Simulation summary

1. AgHg$_2$GaSe$_4$ in Cm: hybrid DFT (HSE06) least vertical distance from the electrons' band to the next, near its edge, in HSE06, up to 5 eV 0.88 eV
2. wurtzite-stannite Ag$_2$HgSnS$_4$: hybrid DFT (HSE06) least vertical distance from the electrons' band to the next, near its edge, in HSE06, up to 5 eV 1.23 eV
3. Ba2SmInSe5 in Cmc21: hybrid DFT (HSE06) (remark: without spin-orbit coupling) least vertical distance from the electrons' band to the next, near its edge, in HSE06, up to 5 eV 0.50 eV
4. CuAl$_3$P$_2$Se$_2$ in P$\bar{4}$m2: hybrid DFT (HSE06) least vertical distance from the electrons' band to the next, near its edge, in HSE06, up to 5 eV 0.00 eV
5. NbO(AsO4) in P4/n, carriers: electrons: hybrid DFT (HSE06) least vertical distance from the electrons' band to the next, near its edge, in HSE06, up to 5 eV 0.50 eV
6. Cd2SnSiP4 in I-4, carriers: electrons: hybrid DFT (HSE06) least vertical distance from the electrons' band to the next, near its edge, in HSE06, up to 5 eV 0.22 eV
7. Tl$_2$HgSnSe$_4$ in I$\bar{4}$2m: hybrid DFT (HSE06) least vertical distance from the electrons' band to the next, near its edge, in HSE06, up to 5 eV 1.15 eV
8. NiSnBr$_6$ in P$\bar{3}$1c: hybrid DFT (HSE06) (remark: without spin-orbit coupling) least vertical distance from the electrons' band to the next, near its edge, in HSE06, up to 5 eV 0.04 eV, mean electron mass within the layers in HSE06 1.29 mₑ
9. Sn$_5$W$_8$O$_{22}$ in P6$_3$/m: hybrid DFT (HSE06) least vertical distance from the electrons' band to the next, near its edge, in HSE06, up to 5 eV 0.00 eV
10. chalcopyrite CdSiSb$_2$: hybrid DFT (HSE06) least vertical distance from the electrons' band to the next, near its edge, in HSE06, up to 5 eV 0.04 eV
11. Ag$_2$CdGeSe$_4$ in Pna2$_1$, carriers: electrons: hybrid DFT (HSE06) least vertical distance from the electrons' band to the next, near its edge, in HSE06, up to 5 eV 1.11 eV
12. Ag$_2$CdGeTe$_3$Se in Cm: hybrid DFT (HSE06) least vertical distance from the electrons' band to the next, near its edge, in HSE06, up to 5 eV 1.62 eV, greater of the two carriers' density-of-states masses in HSE06 0.353 mₑ
13. TmZnAsO in P4/nmm: hybrid DFT (HSE06) (remark: without spin-orbit coupling) least vertical distance from the electrons' band to the next, near its edge, in HSE06, up to 5 eV 0.06 eV